amorphous HfO2 with 6.7 OH per nm², reaction MoCl5 → MoCl4* + Cl* at a full inhibitor layer of ethanol (bound by EtOH + OH* → C2H5O* + H2O; 5.9 per nm²), less one molecule per cell,, 1.19 nm² cell by r²SCAN+rVV10 (remark: not checked against measurements; in the adsorbed product the ligand only bridges to the surface; one patch of a glass that a learned potential made; other bonds change too) → ΔE_rxn (separated reactants → adsorbed products) -0.67 eV
elementary step Si2Cl6_ads → 2 SiCl3_ads at the Si-terminated tetragonal MoSi2(112) surface by rev-vdW-DF2 (remark: not checked against measurements) → energy change of the surface reaction, each species adsorbed on its own -1.70 eV
HfAl2O5 with an amorphous structure, reaction Al-O + NH3 → Al-NH2 + H-O of one molecule with one Al-O bond, averaged over 3 representative bonds by PBE0-D3(BJ) on r²SCAN+rVV10 geometries (remark: the same calculation in r2SCAN+rVV10 missed its lab check on reaction energies; a learned potential made the glass; the search is unsure in glasses with a metal; at some sites the attacked bond doesn't fully break) → overall reaction energy from the free gas molecule and guest-free glass to the product (negative if downhill) 1.39 eV
W native oxide, modeled as a-WO3 with 4.1 OH/nm², reaction O-H* + HfCp2Cl2 → O-Hf(C5H5)2Cl* + HCl (HfCp2Cl2 = dichlorobis(cyclopentadienyl)hafnium), simulation cell cross-section 1.46 nm² by rev-vdW-DF2//r²SCAN+rVV10 (remark: not checked against measurements; a structure isn't fully relaxed; one patch of a glass that a learned potential made) → ΔE_rxn (separated reactants → adsorbed products) -0.72 eV, overall reaction energy, separated reactants to separated products -0.21 eV, ΔE_des (gaseous product) 0.51 eV
Al(N(CH3)2)Cl* → Al(N(CH3)2)* + Cl* on the Al/Rh-terminated RhAl(110) surface by r²SCAN+rVV10//rev-vdW-DF2 (remark: this method puts whole depositions too far uphill) → energy change of the surface reaction, each species adsorbed on its own 0.37 eV
reaction Ti(NH2)CpCl* → TiCpCl* + NH2* on N/Ti-terminated TiN(100) by RPBE//rev-vdW-DF2 (remark: this method puts whole depositions too far uphill) → energy change of the surface reaction, each species adsorbed on its own 0.97 eV
bare ruthenium(0001), reaction Ru(tmm)(CO)3 → Ru(tmm)(CO)2* + CO* (Ru(tmm)(CO)3 = tricarbonyl(trimethylenemethane)ruthenium), simulation cell cross-section 1.01 nm² by optB88-vdW//r²SCAN+rVV10 (remark: not checked against measurements) → reaction energy with the products still adsorbed and the surface annealed, referenced to the separated reactants -3.51 eV
Si0.5Ge0.5(100)-(2×1) with the dangling bond of each dimer atom saturated by one H, reaction Ge-H* + HfCl4 → Ge-HfCl3* + HCl, simulation cell cross-section 1.22 nm² by r²SCAN+rVV10 (remark: not checked against measurements; one random arrangement of the alloy) → ΔE_rxn (separated reactants → adsorbed products) 0.76 eV, overall reaction energy, separated reactants to separated products 1.17 eV, ΔE_des (gaseous product) 0.42 eV
step TaCl5* + H* → TaCl4* + HCl* on Al3Ta(110) with Al termination by rev-vdW-DF2 (remark: this method puts whole depositions too far uphill; the program warned about an electronic state) → energy change of the surface reaction, each species adsorbed on its own 0.32 eV
bare molybdenum(110), reaction Ru(dmbd)(CO)3 → Ru(dmbd)(CO)2* + CO* (Ru(dmbd)(CO)3 = tricarbonyl(2,3-dimethylbutadiene)ruthenium), simulation cell cross-section 1.12 nm² by r²SCAN+rVV10 (remark: not checked against measurements) → reaction energy with the products still adsorbed and the surface annealed, referenced to the separated reactants -5.72 eV
non-crystalline SiO2 with 4.1 surface OH groups per square nanometer, reaction O-H* + SiH2I2 → O-SiHI2* + H2, simulation cell cross-section 1.45 nm² by rev-vdW-DF2//r²SCAN+rVV10 (remark: not checked against measurements; one patch of a glass that a learned potential made; the slab has a lower form) → ΔE_rxn (separated reactants → adsorbed products) -1.02 eV, overall reaction energy, separated reactants to separated products -0.98 eV, ΔE_des (gaseous product) 0.05 eV
dissociation of adsorbed SiH3OC(CH3)(CHC(CH3)(O)) into adsorbed acetylacetonate (acac) and adsorbed SiH3 on the Ni/Si-terminated (111) surface of NiSi, acac: acetylacetonate by RPBE//rev-vdW-DF2 (remark: not checked against measurements; a lower, chelated state may have been missed) → energy change of the surface reaction, each species adsorbed on its own -1.02 eV